WMoSe4 (Cmm2) was studied in GFN1-xTB (tight binding) (remark: doubtful: it relaxed to a cell whose proportions differ from the given one's by over 8%), where its volume per atom equals 19.5 Å³ per atom.